DFT results

transition-state theory on HSE06-D3(BJ)//r2SCAN+rVV10 with a ωB97M-V cluster correction predicts that the etch step (*Si)SiHCl2 + HF(g) + H2O(g) → *SiH + H2O(g) + SiHCl2F(g) (HF breaking the last Si-Si back bond, with H2O as the proton's relay) on Si(111) surface with each topmost Si atom bonded to one H atom (supercell cross-section 1.15 nm²) (remark: r2SCAN+rVV10 missed its lab check on barriers; a lower path may exist) has a log10 of the rate constant in s⁻¹ for reaction from the adsorbed state at 25 °C of -24.8, a log10 of the rate constant in s⁻¹ for reaction from the adsorbed state at 250 °C of -9.7 and a log10 of the rate constant in s⁻¹ for reaction from the adsorbed state at 600 °C of -1.6. transition-state theory on r2SCAN+rVV10 predicts that the reaction As (second layer) + Ge (top layer) → As (top layer) + Ge (second layer) (direct exchange between the top two layers; the two bonded atoms swap places directly, with no adatom or vacancy to help) on clean Ge(001) 2×1 (periodic surface cell, 2.56 nm²) (remark: not checked against measurements) has a log10[k(300 °C)/s⁻¹] of 1.9, a log10[k(400 °C)/s⁻¹] of 3.6 and a log10[k(500 °C)/s⁻¹] of 4.9. transition-state theory on ωB97M-V//r2SCAN+rVV10 predicts that the reaction OH* + EtSH → SEt* + H2O (surface group's replacement) on hydroxylated monoclinic HfO2(-111), with 2.3 terminal OH and 2.3 bridging OH per nm² (1.31 nm² cell) (remark: not checked against measurements; the barrier may be largely the molecule's release from another site; the products lie above the transition state) has a log10 of the rate constant in s⁻¹ from the adsorbed state at 100 °C of 7.8, a log10 of the rate constant in s⁻¹ from the adsorbed state at 200 °C of 8.9, a log10 of the rate constant in s⁻¹ from the adsorbed state at 300 °C of 9.7 and a log10 of the rate constant in s⁻¹ from the adsorbed state at 400 °C of 10.2. transition-state theory on ωB97M-V//r2SCAN+rVV10 predicts that the reaction O-H* + Ir(MeCp)(chd) → O-Ir(chd)* + MeCpH (first ligand exchange; chd = 1,3-cyclohexadiene) on low-cristobalite SiO₂(101) with 4.9 single silanol groups per square nanometre (periodic surface cell, 1.63 nm²) (remark: r2SCAN+rVV10 missed its lab check on barriers; the products lie above the transition state) has a log10 of the rate constant in s⁻¹ from the adsorbed state at 100 °C of -11.0, a log10 of the rate constant in s⁻¹ from the adsorbed state at 200 °C of -6.1, a log10 of the rate constant in s⁻¹ from the adsorbed state at 300 °C of -2.9 and a log10 of the rate constant in s⁻¹ from the adsorbed state at 400 °C of -0.7. transition-state theory on HSE06-D3(BJ)//r2SCAN+rVV10 with a ωB97M-V cluster correction predicts that the reaction H* + H* → H2(g) (recombinative desorption) at the two atoms of one dimer (Ge-H and Ge-H) on strained Ge(001)-2x1:H (−1.5% in-plane, negative for compression) (periodic surface cell, 2.48 nm²) (remark: r2SCAN+rVV10 missed its lab check on barriers) has a log10[k(300 °C)/s⁻¹] of -8.1, a log10[k(400 °C)/s⁻¹] of -4.8 and a log10[k(500 °C)/s⁻¹] of -2.4. transition-state theory on r2SCAN+rVV10 gives the reaction SiCl2(g) → SiCl2* (addition to dangling bonds; the Si atom bridges the two sites) at an atom of a step's edge and the lower terrace's nearest (bare Si and bare C) on otherwise hydrogen-terminated 4H-SiC(0001̄) surface with steps one bilayer high (periodic surface cell, 2.62 nm²) (remark: this method missed its lab check on barriers; a barrierless path may exist) a log10 of the rate constant in s⁻¹ from the adsorbed state at 1100 °C of 12.4, a log10 of the rate constant in s⁻¹ from the adsorbed state at 1350 °C of 12.5 and a log10 of the rate constant in s⁻¹ from the adsorbed state at 1600 °C of 12.5. transition-state theory on r2SCAN+rVV10 gives the reaction Pb (adatom) + Si (top layer) → Pb (top layer) + Si (adatom) (an adatom's exchange into the top layer) on clean Si(001)-(2×1) under −1.5% biaxial strain (periodic surface cell, 2.29 nm²) (remark: not checked against measurements; a higher saddle may lie on the way; a structure isn't fully relaxed) a log10[k(400 °C)/s⁻¹] of 2.8, a log10[k(600 °C)/s⁻¹] of 5.1, a log10[k(800 °C)/s⁻¹] of 6.6 and a log10[k(1000 °C)/s⁻¹] of 7.6. transition-state theory on rev-vdW-DF2//r2SCAN+rVV10 predicts that the reaction AsH3(g) → AsH2* + H* (dissociative adsorption) at the two atoms of one dimer (bare Ge and bare Ge) on clean Si(001)-(2×1) capped with a single atomic layer of Ge (periodic surface cell, 2.36 nm²) (remark: r2SCAN+rVV10 missed its lab check on barriers) has a log10 of the rate constant in s⁻¹ from the adsorbed state at 800 °C of 9.3 and a log10 of the rate constant in s⁻¹ from the adsorbed state at 1000 °C of 9.8.